First-principles data

Task: estimate the ωB97M-V/SMD//B3LYP-D4 result for the aqueous cleavage of the Si-O bond of Si(OH)2(O⁻)-OSiH3 (a cluster model of SiO2 in an alkali) by HF with H3O⁺ (3 extra explicit H2O, [preassociated etchant] = 1 M, associative mechanism) (remark: this method missed its lab check; in ωB97M-V/SMD it lies below a neighboring minimum, so is no barrier from that side).
Answer: Gibbs free energy of TS3 (Si-O bond cleavage) relative to the separated reactants at 25 °C -60.3 kJ mol⁻¹

Q: What does transition-state theory on rev-vdW-DF2//r2SCAN+rVV10 give for benzenethiol adsorbed on clean (110) facet of Mo (1.12 nm² periodic slab model) (remark: this method missed its lab check on desorption)?
A: The activation energy of non-dissociative desorption at 250 °C (Arrhenius) is 3.47 eV, the base-10 logarithm of the rate constant for desorption of the intact molecule in s⁻¹ at 150 °C is -21.6, the base-10 logarithm of the rate constant for desorption of the intact molecule in s⁻¹ at 250 °C is -13.7, the base-10 logarithm of the rate constant for desorption of the intact molecule in s⁻¹ at 350 °C is -8.3 and the base-10 logarithm of the rate constant for desorption of the intact molecule in s⁻¹ at 450 °C is -4.5.

Task: estimate the r2SCAN+rVV10//rev-vdW-DF2 result for O–O bond breaking (O2* → 2 O*) on Rh(111) at an acac precoverage of 1.9 per nm² (1.57 nm² cell, acac: acetylacetonate) (remark: the same calculation in rev-vdW-DF2 missed its lab check on clean surfaces' barriers; the slab's lower magnetic state isn't used; the clean surface's value is doubtful; the clean surface's cell may differ in width).
Answer: ΔΔE_TS (covered − clean, each vs. gas phase) -0.08 eV

Task: estimate the r2SCAN on r2SCAN+rVV10 geometries result for a C atom (bonded to H and 2 O, and to O of the surface) of intact adsorbed HCOOH on clean m-HfO2(-111) (θ = 0.76 nm⁻²) (remark: at best metastable, as a reacted form is lower).
Answer: Bader charge on C in the ground state 1.59 e, Bader charge on core-ionised C, counting the hole's positive charge 0.48 e and change in adsorbate Bader electron population from the ground state to the core-hole state (overestimates electron transfer) 0.74

Task: estimate the r²SCAN result for Pt2Si in I4/mmm (in tension along [110], other stresses relaxed).
Answer: true stress at 1% elongation 3.20 GPa, true stress at 1.75% elongation 5.51 GPa and true stress at 2.1% elongation 6.10 GPa

Q: What does LAK on r2SCAN geometries give for an O atom (bonded to 3 In and 1 Zn at 1.94 to 2.18 Å) in a-InGaZnO4 (low density, 5.53 g/cc) (quenched, defect-free, sample ID 8) (remark: such values missed their lab check; a learned potential made the glass)?
A: The C_Q(¹⁷O) is -2.30 MHz.

Task: estimate the one-shot HSE06 on r2SCAN+rVV10 orbitals and geometries result for a free-standing (001) film of 6 cation layers cut from polar orthorhombic (Pca21) HfO2 (polar axis c, 1×2 cell, with 2 × (OH⁻ added on the positive face and H⁺ added on the negative face), doped with 2 La for Hf and 1 O vacancy per 52 Å² cell, dopants in the middle layers) (remark: not checked against measurements; the doped film is only metastable; sensitive to the arrangement of H; the k-mesh can miss a band edge).
Answer: IP of the P+ surface 7.32 eV, ionization potential of the negatively polarized surface 7.78 eV, depth of the conduction band minimum below the vacuum level of the positive polar face 1.97 eV, EA (negative polar face) 2.43 eV and theoretical band gap (counting any surface states) 5.35 eV

Q: What does B2GP-PLYP-D3(BJ)//ωB97X-D3(BJ) give for the gas-phase dissociative ionization e⁻ + GaCl2(OPh) → GaCl2 + OPh⁺ + 2 e⁻ (remark: not checked against measurements)?
A: The thermodynamic energy threshold E_thr at 0 K is 11.56 eV.